First-principles data

According to hybrid DFT (HSE06), Sr5Au2O8 (space group I4/mmm) (remark: doubtful: two programs disagree under PBEsol) has a formation energy of -2.01 eV per atom.
At the DFT (r2SCAN) level, MoSnO4 (space group I41md, No. 109) (remark: not the ground state) shows a density of states within about 0.4 eV of the Fermi level of 0.159 states/eV per atom, a spin polarisation near the Fermi level of 97.81 % and a largest spin moment on one atom of 1.753 μB.
According to SevenNet-l3i5 (machine-learned potential), PdTi5Sb2 (space group I4/mcm, No. 140) (remark: without LO-TO splitting) has a highest zone-center phonon of 295 cm⁻¹.
According to HISS, ZnZr2N (001) (space group Cmcm, No. 63) (4.4 Å thin film) has a density of states within about 0.2 eV of the Fermi level of 0.390 states/eV per atom.
At the vdW-DF3-opt1 level, a (010)-oriented slab of Al2GaN3 (≈14-Å-thick layer, film plane {110} in the underlying cubic frame, outermost Al exchanged for In) shows an ionization energy of 5.53 eV.
At the vdW-DF level, Pb_In (site 2 of 3) in BiIn4AuNi6 (space group P-6m2, No. 187) (1-in-12 replacement) shows a density of states within about 0.4 eV of the Fermi level of 0.563 states/eV per atom.
According to PET-OMat-S (machine-learned potential), Ga2AlFe9 (space group Immm, No. 71) has a transverse speed of sound in a polycrystal of 2.314 km/s and an elastic Debye temperature of 339.2 K.
At the hybrid DFT (HSE06) level, the (11-20) surface of In2S3 (space group R-3c) (6.6 Å film) shows a surface energy of 0.42 J/m².
At the hybrid DFT (HSE06) level, Sn4CdTe5 (100) (space group I4, No. 79) (9.8 Å thin film) shows an ionization energy of 4.28 eV.
At the r2SCAN+SOC level, CdSbP (space group C2, No. 5) shows a theoretical smallest direct gap of 1.033 eV.
At the hybrid DFT (HSE06) level, v_As^× (site 2 of 4) in Ga2In5P3As4 (space group Cm, No. 8) (periodic cell with 42 atoms) shows a theoretical widest gap near the Fermi level of 0.218 eV and a theoretical gap between filled and empty levels of 0.000 eV.
According to DFT (r2SCAN), the (001) surface of SnNb2O6 (space group C2/c) (5.6 Å film) (remark: doubtful: the cells may differ in a second way, such as a distortion that only some of them made, so their differences needn't come from the stated change) has an electron affinity of 3.98 eV.
At the vdW-DF-C09 level, the (010) surface of KCNS (space group Pbcm) (9.9 Å film) shows an ionization energy of 5.78 eV.
At the DFT (LDA) level, Al_Sn (site 3 of 8) in ordered Sn0.5Ge0.4375Si0.0625 (space group P1, No. 1) (1-in-16 replacement) shows a substitution energy of -0.03 eV.
According to rVV10, AlSbSe4 (space group C2/m, No. 12) has a lattice constant a of 11.95 Å, a lattice constant b of 3.818 Å and a lattice constant c of 6.622 Å.
According to hybrid DFT (HSE06), Mg3S2Te (space group Cm, No. 8) has a hole mass (harmonic mean over directions) of 0.624 m_e.
At the DFT (PBEsol) level, the (001) surface of CsYbI3 (space group Pnma) (8.3 Å film) shows an electron affinity of 2.20 eV.
At the DFT (PBEsol) level, Ca3N2 (10-11) (space group P-3m1, No. 164) (14.8 Å thin film) shows a surface energy of 0.75 J/m².
At the DFT (PBEsol) level, v_Pt^× (next to 1 Al, 2 Ge, 4 Pt and 4 Sc) in AlPt4Sc2Ge (space group Amm2, No. 38) (periodic cell with 24 atoms) shows a density of states within about 0.4 eV of the Fermi level of 0.353 states/eV per atom.
According to DFT (r2SCAN), v_W^× (6-fold site) in AlWTa2C2 (space group P3m1, No. 156) (48-site supercell, all Δμ = 0 relative to the elemental phases) has a formation energy of -0.40 eV.
At the r2SCAN+D3(BJ) level, GaGeSe (space group C2/m, No. 12) shows a lattice constant a of 6.687 Å, a lattice constant b of 3.867 Å, a lattice constant c of 11.39 Å, a density of 5.090 g/cm³, a mean distance to the nearest neighbour of 2.432 Å and a mean distance from Ga to its 4 nearest neighbours of 2.468 Å.
At the hybrid DFT (HSE06) level, WLuBa2O6 (space group Fm-3m, No. 225) shows a density of states within about 0.4 eV of the Fermi level of 0.262 states/eV per atom.
According to hybrid DFT (HSE06), Au_Sn in Co2Si-type SnPd2 (1-in-8 replacement) has a density of states within about 0.4 eV of the Fermi level of 0.245 states/eV per atom.
According to r2SCAN+SOC, W3NbCN3 (space group Cm, No. 8) has a density of states within about 0.4 eV of the Fermi level of 0.354 states/eV per atom.
According to DFT (PBEsol), Pd2Ca3As4 (001) (space group C2/m, No. 12) (16.1 Å thin film) has a surface energy of 0.75 J/m².
At the HISS+SOC level, AgS2 (001) (space group Pa-3, No. 205) (9.2 Å thin film) shows a theoretical band gap of 0.00 eV.
According to DFT (r2SCAN), Ge_Si (next to 1 Ni, 1 Si and 7 Zr) in NiZr3Si3 (space group C2/m, No. 12) (with 16.7% germanium) has a density of states within about 0.4 eV of the Fermi level of 0.468 states/eV per atom.
According to DFT (PBEsol), GaCoTi2 (space group P4/mmm, No. 123) has a lattice constant a of 2.762 Å and a lattice constant c of 7.276 Å.
At the r2SCAN+D3(BJ) level, the (101) surface of Sc4RuZn (space group P4/mmm) (12.4 Å film) shows a surface energy of 1.88 J/m².
At the r2SCAN+SOC level, AgPtZrMg (110) (space group F-43m, No. 216) (9.3 Å thin film) shows a density of states within about 0.2 eV of the Fermi level of 0.601 states/eV per atom.
According to hybrid DFT (HSE06), Zn2Zr3La2 (space group R3m, No. 160) (remark: doubtful: it includes the strain energy of another functional's geometry) has a formation energy of -0.09 eV per atom.
According to hybrid DFT (HSE06), SnGaAu4Sb2 (space group I4/mmm, No. 139) (remark: doubtful: it includes the strain energy of another functional's geometry) has a formation energy of -0.02 eV per atom.